cubic aluminum antimonide, Niᵢ center | DD-RSH-CAM | shortest Ni–Al separation, defect charge +1: 2.62 angstrom | shortest Ni–Al separation, defect charge 0: 2.56 angstrom | shortest Ni–Al separation, defect charge -1: 2.49 angstrom